rev-vdW-DF2 gives Al(CH3CH(CH2)CH3)I* → AlI* + CH3CH(CH2)CH3* on the Al-terminated γ-TiAl(110) surface a Al-C distance in the transition state (breaking bond) of 2.61 Å, a magnitude of the transition state's imaginary frequency (rigid slab) of 41 cm-1, a net Bader charge on the adsorbate in the transition state of -0.99 e and a zero-point correction to the forward barrier of -0.02 eV.
rev-vdW-DF2 gives the reaction Al(C2H5)(MeCp)* → Al(MeCp)* + C2H5* on Al/Sc-terminated Al3Sc(111) a Al-C distance in the transition state (breaking bond) of 2.58 Å, a magnitude of the transition state's imaginary frequency (rigid slab) of 141 cm-1, a net Bader charge on the adsorbate in the transition state of -0.80 e and a zero-point correction to the forward barrier of 0.00 eV.
rev-vdW-DF2 predicts that AlH(CH3)* → AlH* + CH3* on Al-terminated Al3Ti(110) (remark: the saddle is mainly another motion than the bond's breaking) has a Al-C distance in the transition state (breaking bond) of 2.07 Å, a magnitude of the transition state's imaginary frequency (rigid slab) of 73 cm-1, a net Bader charge on the adsorbate in the transition state of -0.32 e and a zero-point correction to the forward barrier of -0.04 eV.
rev-vdW-DF2 gives Al(CH3)Cl* → AlCl* + CH3* on Al-terminated RuAl(100) a Al-C distance in the transition state (breaking bond) of 2.77 Å, a magnitude of the transition state's imaginary frequency (rigid slab) of 59 cm-1, a net Bader charge on the adsorbate in the transition state of -1.20 e and a zero-point correction to the forward barrier of -0.05 eV.